Simulation summary

| crystal | case | functional | mean distance from Li to 4 As neighbours (for the defect's Li, 64-site cell, one k-point) [Å] | net spin moment [μB] |
|---|---|---|---|---|
| zinc-blende gallium arsenide | Zn–Li complex (Zn$_{\mathrm{Ga}}$–Li$_{\mathrm{i}}$), charge state 0, C_2v symmetry | r2SCAN | 2.496 | 0 |